Computed values

## Cu2BeGeS4 (I-4, #82), temperature: 300, grain: 20, mass of: Cu, mass: 6.9
Boltzmann equation in PET-MAD, on a structure that the potential relaxed and DFT didn't, with Cu's mass set to 6.9 results
average lattice thermal conductivity at room temperature for a grain size of 20 nm (BTE, machine-learning potential, atomic mass of one element changed): 4.74 W/m·K

## MgTiSb2O8 (Cmmm, #65), temperature: 300, grain: 20, mass of: Ti, mass: 121.8
Boltzmann equation in PET-MAD, on a structure that the potential relaxed and DFT didn't, with Ti's mass set to 121.8 results
average lattice thermal conductivity at room temperature for a grain size of 20 nm (BTE, machine-learning potential, atomic mass of one element changed): 6.52 W/m·K

## CdSnP2 (P-4m2, #115), temperature: 300, grain: 20, mass of: Cd, mass: 65.4
Boltzmann equation in PET-MAD, on a structure that the potential relaxed and DFT didn't, with Cd's mass set to 65.4 results
average lattice thermal conductivity at room temperature for a grain size of 20 nm (BTE, machine-learning potential, atomic mass of one element changed): 4.19 W/m·K